{"compound": "orthorhombic CaLaPdAg", "space_group": "Amm2, no. 38", "method": "DFT (PBEsol)", "V/N [Å^3/atom]": 25}
{"compound": "cubic krypton", "space_group": "Pm-3n, no. 223", "system": "at a pressure of 1.5 GPa", "method": "r²SCAN+D3(BJ)", "V/N [Å^3/atom]": 39}
{"compound": "monoclinic InGa2Al3As4Bi2", "space_group": "Cm, no. 8", "method": "r²SCAN0", "V/N [Å^3/atom]": 26}
{"compound": "tetragonal ScAlIr2", "space_group": "P4/mmm, no. 123", "method": "DFT (PBEsol)", "V/N [Å^3/atom]": 15}